We ran RPBE on r²SCAN geometries on substitutional Au on the Ni site in amorphous Ni55W45 (average over sites) (remark: the same calculation in r2SCAN missed its lab check; a learned potential made the glass; some hops end in hardly any well; only 1 site gave a value; sites were chosen for an easy hop of the host's atom) and found that its ΔQ relative to Ni self-diffusion (ΔEm − Eb, vacancy mechanism, Eb > 0 for attraction) is 0.03 eV.